Calculations on GaAlO3 in Cc with GGA-PBEsol yield a lattice constant a of 9.849 Å, a lattice constant b of 5.614 Å and a lattice constant c of 5.010 Å.
Calculations on La substituting for Y in YScCo4B4 in P4/mmm (1 out of 4) with GGA-PBE yield a lattice constant a of 3.522 Å, a lattice constant c of 9.064 Å, a mean distance from the doped site to its 16 nearest neighbours of 2.983 Å and a change in volume per atom of 1.724 %.
Calculations on Ga substituting for Sn (site 3 of 3) in ordered Ge0.625Sn0.375 in Pm (dopant: Ga, 8.33%) with GGA-PBEsol yield a lattice constant a of 6.961 Å, a lattice constant b of 4.199 Å, a lattice constant c of 7.291 Å, a mean distance from the doped site to its 4 nearest neighbours of 2.476 Å and a change in volume per atom of -1.577 %.
In experiments on unstrained HfSe2 (octahedral coordination, P-3m1), a = 3.748, c = 6.159 Å. Calculations on HfSe2 in P-3m1 (under -1% of biaxial strain in the (0001) plane) with PBE+D3(BJ) yield a lattice constant a of 3.678 Å and a lattice constant c of 6.089 Å.
Calculations on GaAlPSb in R3m with GGA-PBEsol yield a lattice constant a of 4.087 Å and a lattice constant c of 20.44 Å.
Calculations on O substituting for N in Hf2Nb2C2PN in I4/mmm (1 out of 4) with GGA-PBEsol yield a lattice constant a of 4.711 Å, a lattice constant c of 9.214 Å, a mean distance from the doped site to its 6 nearest neighbours of 2.422 Å and a change in volume per atom of 0.601 %.
Calculations on ordered Sn0.5Ge0.25Si0.25 in R3m with DFT-LDA yield a lattice constant a of 4.211 Å and a lattice constant c of 21.14 Å.
Calculations on Si substituting for As in HZn2AsO5 in P-1 (1 in 4) with GGA-PBEsol yield a lattice constant a of 5.579 Å, a lattice constant b of 5.771 Å, a lattice constant c of 6.689 Å, a mean distance from the doped site to its 4 nearest neighbours of 1.642 Å and a change in volume per atom of -1.876 %.
With r2SCAN meta-GGA, we obtain for Sn substituting for Ga (site 1 of 2) in AlInGa2O6 in R3 (1 out of 8) a lattice constant a of 5.107 Å, a lattice constant c of 13.77 Å, a mean distance from the doped site to its 6 nearest neighbours of 2.129 Å and a change in volume per atom of 2.890 %.
In experiments on IrGa (Pm-3m), a = 3.004 Å (CsCl type). With GGA-PBEsol, we obtain for CsCl-type IrGa in Pm-3m a lattice constant a of 3.022 Å.
With GGA-PBE, we obtain for FeSbAs in Pmn2_1 a lattice constant a of 3.051 Å, a lattice constant b of 5.568 Å, a lattice constant c of 6.275 Å, a density of 7.866 g/cm³, a mean distance to the nearest neighbour of 2.443 Å and a shortest distance between two atoms of 2.386 Å.
In experiments on B6O (R-3m), a = 5.367, c = 12.325 Å and the density is 2.601 g/cm³. Calculations on B6O in R-3m with r2SCAN meta-GGA yield a lattice constant a of 5.377 Å, a lattice constant c of 12.28 Å, a density of 2.620 g/cm³, a mean distance to the nearest neighbour of 1.577 Å and a mean distance from B to its nearest neighbour of 1.591 Å.
Calculations on N substituting for O (site 5 of 6) in MgZn5O6 in P3m1 (dopant: N, 16.7%) with GGA-PBEsol yield a lattice constant a of 3.218 Å, a lattice constant c of 15.80 Å, a mean distance from the doped site to its 4 nearest neighbours of 1.963 Å and a change in volume per atom of -0.426 %.
Calculations on P substituting for As in ThCr2Si2-type BaRu2As2 (1 out of 10) with r2SCAN meta-GGA yield a lattice constant a of 4.149 Å, a lattice constant c of 12.39 Å, a mean distance from the doped site to its 4 nearest neighbours of 2.299 Å and a change in volume per atom of -0.734 %.
Calculations on a two-dimensional (2D) nanosheet of Ga3Te2Se with GGA-PBEsol yield a lattice constant a of 3.968 Å, a lattice constant b of 22.90 Å and a height between the outermost atoms of 5.504 Å.
With GGA-PBEsol, we obtain for Pb substituting for In in Ag6InSn in P4/mmm (1 out of 4) a lattice constant a of 4.184 Å, a lattice constant c of 8.281 Å, a mean distance from the doped site to its 12 nearest neighbours of 2.990 Å and a change in volume per atom of 1.088 %.
Calculations on N substituting for O (next to 4 Sn) in ordered Sn0.5Ge0.5O in P4/nmm (1 out of 16) with rev-vdW-DF2 yield a lattice constant a of 3.729 Å, a lattice constant c of 9.139 Å, a mean distance from the doped site to its 4 nearest neighbours of 2.165 Å and a change in volume per atom of -0.986 %.
With GGA-PBEsol, we obtain for P substituting for Si (site 3 of 11) in GeSi11 in P3m1 (1 out of 44) a lattice constant a of 3.848 Å, a lattice constant c of 18.95 Å, a mean distance from the doped site to its 4 nearest neighbours of 2.347 Å and a change in volume per atom of -0.434 %.
With GGA-PBEsol, we obtain for Cr substituting for Fe in MnFeNi in P3m1 (11.1% Cr) a lattice constant a of 2.430 Å, a lattice constant c of 5.991 Å, a mean distance from the doped site to its 12 nearest neighbours of 2.431 Å and a change in volume per atom of 0.416 %.
With GGA-PBEsol, we obtain for Cl substituting for Br (13-fold site) in Pb2CO3Br2 in P4/mbm (1 out of 8) a lattice constant a of 8.268 Å, a lattice constant c of 8.995 Å, a mean distance from the doped site to its 13 nearest neighbours of 3.499 Å and a change in volume per atom of -0.900 %.
With DFT-LDA, we obtain for a (100)-oriented film of ordered NiGe0.5Si0.5 (thickness ≈ 9 Å) a lattice constant a of 4.475 Å, a lattice constant b of 4.561 Å, a mean distance to the nearest neighbour of 2.305 Å and a height between the outermost atoms of 7.991 Å.
With GGA-PBEsol, we obtain for a sheet of Sn3GeO4 (remark: doubtful) a lattice constant a of 6.515 Å, a lattice constant b of 7.645 Å and a mean distance from Sn to its 3 nearest neighbours of 2.150 Å.
With r2SCAN meta-GGA, we obtain for Si substituting for C (site 2 of 4) in HfTa2C3 in P2/m (16.7% Si) a lattice constant a of 5.685 Å, a lattice constant b of 3.242 Å, a lattice constant c of 8.172 Å, a mean distance from the doped site to its 6 nearest neighbours of 2.523 Å and a change in volume per atom of 8.993 %.
Calculations on ordered InP0.5Sb0.5 in P3m1 with GGA-PBE yield a lattice constant a of 4.441 Å and a lattice constant c of 7.330 Å.